DFT (LDA) predicts that O-site As (4-fold site) in rhombohedral Bi3InO6 (space group R-3) (1/24 substitution) has a total magnetic moment per cell of 1 μ_B and a maximum site-projected spin moment of 0.533 μ_B.